Computed values

formula & space group & system & method & remark & result \\
\hline
the reaction Al(C2H5)(CH3O)* → Al(CH3O)* + C2H5* on Al-terminated Al3Ta(110) & - & - & rev-vdW-DF2 & - & breaking Al-C bond distance at the TS 2.45 Å; magnitude of the imaginary vibrational wavenumber at the saddle point, slab kept rigid 51 cm⁻¹; net charge on the adsorbate at the saddle point (Bader partitioning) -0.74 e; zero-point energy contribution to the forward activation barrier -0.04 eV \\
interstitial proton attached to O at the 180° domain wall lying in the (010) plane of the polar o-phase (Pca2₁) of HfO$_2$ & - & with the tetragonal pattern reversed and the polar layers in register, which is locally Pbca, charge +1, defect at (0.25, 0.75, 0.25) of the non-polar parent's cell, 3-fold O site, one defect per 53 Å² of wall, wall moving with oxygen staying in its cation tetrahedron & LDA on r2SCAN+rVV10 geometries & not checked against measurements; a lower path may be missing; uncorrected for its images' field, which can attract the wall & domain-wall step barrier through the defect, easier direction 2.358 eV; domain-wall step barrier through the defect, harder direction 2.394 eV; overall migration barrier of the domain wall past the defect in the easier direction 2.382 eV; overall migration barrier of the domain wall past the defect in the harder direction 2.394 eV \\
the reaction MoO2Br2* + Si* → MoO2Br* + SiBr* on Mo(110) precovered with 10.7 Si per nm² & - & 1.12 nm² cell & RPBE//rev-vdW-DF2 & an adsorbed state may be short-lived; the surface itself rearranges; only an estimate, as no saddle converged & E$_a$ relative to separately adsorbed reactants 0.73 eV \\
step in which adsorbed C$_2$H$_5$ and adsorbed O react to give adsorbed C$_2$H$_4$ and adsorbed OH on Ir(111) & - & - & harmonic transition-state theory on RPBE//rev-vdW-DF2 & - & log10 of the forward rate constant in site⁻¹ s⁻¹ at 200 °C and unit coverages -1.1; log10 of the forward rate constant in site⁻¹ s⁻¹ at 300 °C and unit coverages 1.2; log10 of the forward rate constant in site⁻¹ s⁻¹ at 400 °C and unit coverages 2.9; log10 of the reverse rate constant in s⁻¹ at 300 °C, per site at unit coverages 2.3 \\
gaseous Zn(NHMe)2 & - & name: bis(methylamido)zinc & CCSD(T)//ωB97X-D3(BJ) & not checked against measurements & vertical ionization potential 8.26 eV; adiabatic ionisation potential (AIP) 7.95 eV \\
fluorinated monoclinic ZrO2(-111), with 18.0 F per nm² & - & etch step *ZrF4 + HCl(g) → *ZrF4-Cl + H (on 1 O) (HCl splitting its H-Cl bond), at a site with one Zr that starts bonded to O at 1.97, O at 1.99, O at 2.24, F at 2.02, F at 2.07, F at 2.16 and F at 2.36 Å, 1.33 nm² cell & r2SCAN+rVV10 & not checked against measurements; the product is barely a minimum; the surface is metastable, as it has a lower form & energy of the product state with respect to the non-interacting reactants 1.02 eV \\
Ca$_3$Ti$_2$O$_7$ member of the Ruddlesden-Popper homologous series & - & (001) film at +2% biaxial strain, space group Cmc21, the ideal Ruddlesden-Popper cell's axes a ≤ b & LDA & the same calculation in PBEsol on the r2SCAN+rVV10 structure missed its lab check & optical dielectric constant along the a axis 5.35; ion-clamped dielectric constant along b 5.35; ε^∞_cc 5.21 \\
reaction CrH$_2$(g) → CrH(g) + H(g) & - & - & PBE0-D3(BJ)//ωB97X-D3(BJ) & not checked against measurements & bond dissociation energy at 0 K 1.95 eV \\
gaseous WO(OMe)2 & - & name: dimethoxooxotungsten & binary-encounter-Bethe (BEB) theory on Hartree-Fock orbitals with an ωB97M-V threshold & not checked against measurements; Hartree-Fock's electronic state may differ from DFT's & σ$_{ion}$ (total, electron impact, 50 eV) 12.9 Å²; σ$_{ion}$ (total, electron impact, 70 eV) 14.1 Å²; σ$_{ion}$ (total, electron impact, 100 eV) 14.1 Å²; σ$_{ion}$ (total, electron impact, 200 eV) 11.7 Å²; σ$_{ion}$ (total, electron impact, 500 eV) 7.17 Å²; σ$_{ion}$ (total, electron impact, 1000 eV) 4.41 Å² \\
baddeleyite-type hafnium oxide & - & tantalum at an interstitial site (Ta$_\text{i}$), charge +2, spin 1/2, about C1 symmetry, nucleus: Hf with 7 O at 2.05 to 2.25 Å, 3.83 Å from the atom with the most spin & PBEsol on HSE06 geometries & hardly checked against measurements for such a metal; the isotropic part lacks core polarization & Hf-177 isotropic HFCC 8.11 MHz; ¹⁷⁷Hf dipolar HFC A$_{dip}$ (A∥ = A$_{iso}$ + 2A_dip) 0.51 MHz \\
L21 Cu$_2$ScAl & - & r2SCAN structure & r2SCAN & - & Sharvin conductance per unit area through the (001) plane 0.571 ×10¹⁵ S/m²; Sharvin conductance per unit area through the (110) plane 0.595 ×10¹⁵ S/m²; Sharvin conductance per unit area through the (111) plane 0.636 ×10¹⁵ S/m² \\
CHOH(a) → HCO(a) + H(a) on the Si-terminated (111) face of CoSi$_2$ & - & - & harmonic transition-state theory on r2SCAN+rVV10//rev-vdW-DF2 & the same calculation in rev-vdW-DF2 missed its lab check on barriers & log10 k$_f$(200 °C) in s⁻¹ 7.0; log10 k$_f$(300 °C) in s⁻¹ 8.1; log10 k$_f$(400 °C) in s⁻¹ 8.9; log10 of the reverse rate constant in s⁻¹ at 300 °C, per site at unit coverages 2.3 \\
GaF3(01-12) at its fivefold site & - & reaction Ga* + 3 F* + 2 Sn(acac)2(g) → Ga vacancy + GaF(acac)2(g) + 2 SnF(acac)(g) at a top Ga atom (originally bonded to 5 F), 2.01 nm² cell & HSE06-D3(BJ)//r2SCAN+rVV10 & r2SCAN+rVV10 missed its lab check on which materials etch & energy of the overall reaction per atom removed 2.71 eV \\
low-density a-InGaZnO$_4$ model with ρ = 5.24 g·cm⁻³ & - & In atom (neighbours O at 2.09, 2.10, 2.15, 2.29, 2.29 and 2.43 Å; nearest metal Zn at 2.98 Å; 4.87 Å from the defect) at an O vacancy holding one H (charge 0; as H on metal; the missing O was bonded to 2 Ga and 1 Zn; nearest metals Ga at 1.8 Å, Ga at 2.0 Å, Zn at 2.3 Å, In at 3.4 Å and In at 3.9 Å) & HSE06 on r2SCAN geometries & not checked against measurements; a learned potential made the glass; it may ionize in a larger cell; this method's Ga and In couplings were 30 to 70% too small in two measured radicals; the isotropic part lacks core polarization; this form is never the stable one in HSE06 & isotropic part of the ¹¹⁵In hyperfine tensor 105 MHz; ¹¹⁵In hyperfine interaction along the principal axis of weakest coupling 103 MHz; principal value of A(¹¹⁵In) with the second-largest magnitude 103 MHz; strongest principal hyperfine coupling to the indium-115 nucleus 111 MHz \\
W(NtBu)2(NMe2)2 adsorbed on α-cristobalite SiO2(101) with 4.9 Si-CH3 per nm² & - & coverage 0.61 per nm², intact & r2SCAN+rVV10 & not checked against measurements & electronic adsorption energy ΔE$_{ads}$, exothermic negative -0.62 eV \\
amorphous In-Ga mixed oxide with a molar In-to-Ga ratio of 2:1 & - & Ga atom (neighbours O at 1.84, 1.86, 1.88 and 2.19 Å; H at 2.05 Å; nearest metal Ga at 2.88 Å; 1.93 Å from the defect) at an O vacancy holding one H (charge 0; as H on metal; the missing O was bonded to 2 In and 2 Ga; nearest metals Ga at 1.9 Å, Ga at 2.1 Å, In at 2.2 Å, In at 2.6 Å and Ga at 3.4 Å) & r2SCAN & a learned potential made the glass; it may ionize in a larger cell; this form is never the stable one in HSE06 & l = 0 component of the spin population in the atom's PAW augmentation sphere 0.019 electrons; p spin population ρ$_p$ inside the atom's PAW sphere 0.021 electrons; net spin of d character in the atom's projector augmented-wave sphere 0.009 electrons \\
Ti5 cluster on Cu(100) & - & lowest form found, unreacted with the surface & PBEsol & the same calculation in r2SCAN+rVV10 missed its lab check & average adatom–adatom binding energy per atom of the cluster, isolated-adatom reference (positive = attractive) 0.81 eV; E$_{detach}$ (one atom to an isolated adatom) 0.87 eV; ΔE per atom relative to bulk metal 0.88 eV; binding energy per atom relative to free atoms (positive = bound) 4.95 eV; fragmentation energy into adsorbed clusters of 3 and 2 atoms 1.11 eV \\
V_O with 2 added H near the a-Al$_2$O$_3$/a-InGa$_3$Zn$_2$O$_8$ interface & - & 4.9 Å into the amorphous InGa3Zn2O8 from interface 1 & HISS & one site in one model; the passivant doesn't stay bonded at the defect; not checked against measurements & binding energy of 2 H relative to free atoms (positive = bound), with the Fermi level at the conduction band minimum of amorphous InGa$_3$Zn$_2$O$_8$ 4.31 eV \\
surface reaction HN(CH$_3$)$_2$(ad) → N(CH$_3$)$_2$(ad) + H(ad) on the Si termination of tetragonal MoSi$_2$(112) in the presence of preadsorbed Si (14.5 atoms per nm²) & - & 1.24 nm² cell & r2SCAN+rVV10//rev-vdW-DF2 & the same calculation in rev-vdW-DF2 missed its lab check on clean surfaces' barriers; the layer is metastable & activation energy of the reverse reaction from the separately adsorbed products 1.32 eV; transition-state energy referenced to the vapour-phase reactant -0.78 eV; transition-state energy relative to that on the clean surface, both referenced to the gas phase -0.30 eV \\
Dy-doped tetragonal (P42/nmc) Hf$_{0.5}$Zr$_{0.5}$O$_2$ with Dy on 6.25% of cation sites and compensating vacancies on 1.56% of O sites & - & stress-free, one quasi-random Hf15Zr15Dy2O63 cell & HSE06 on r2SCAN+rVV10 geometries & not checked against measurements; 4f levels left out & highest occupied level relative to that of the polar Pca2_1 phase, aligned at the anions -0.10 eV; conduction-band-minimum shift from the polar Pca21 phase's value, anion-aligned 0.82 eV \\
reaction Co(PF3)* → Co* + PF3* on Co/Si-terminated CoSi(100) precovered with 15.4 Si per nm² & - & 1.17 nm² cell & r2SCAN+rVV10//rev-vdW-DF2 & this method puts whole depositions too far uphill; the surface itself rearranges; the layer rearranges into a higher form than its reference, and a lower one may exist; the slab's lower magnetic state isn't used & reaction energy relative to isolated adsorbed species, without coadsorbate interactions 0.58 eV \\
silicon & - & bismuth–vacancy pair (Bi$_\text{Si}$–V$_\text{Si}$), net spin 2 μB at charge +1 and 1 μB at charge 0 & HSE06 & the spin is unsure; may be a broken-symmetry spin state; such energies were too low in their lab check & vertical transition energy for radiative electron capture, initial charge state +1 0.86 eV; vertical excitation energy from the defect level to the CBM, initial charge state 0 1.03 eV; vertical transition energy for radiative hole capture, initial charge state 0 0.11 eV; vertical photoionisation energy for hole release from charge state +1 0.28 eV \\
gas-phase ion-pair formation e⁻ + MoO2MeCl → MoO2Me⁺ + Cl⁻ + e⁻ & - & - & ωB97M-V//ωB97X-D3(BJ) & not checked against measurements & thermodynamic threshold (T = 0 K) 9.51 eV \\
Mo3Al & Pm-3n & free-standing 0.79 nm diameter [100] nanowire, 16 atoms per repeat, as Al4Mo12, 300 K, current along the wire & PBEsol on rescaled r2SCAN geometries & not checked against measurements & ballistic conductance for a Fermi level shift of -0.2 eV 5.27 G₀; ballistic conductance for a Fermi level shift of -0.1 eV 6.41 G₀; ballistic conductance for a Fermi level shift of +0.1 eV 7.06 G₀; ballistic conductance for a Fermi level shift of +0.2 eV 6.60 G₀ \\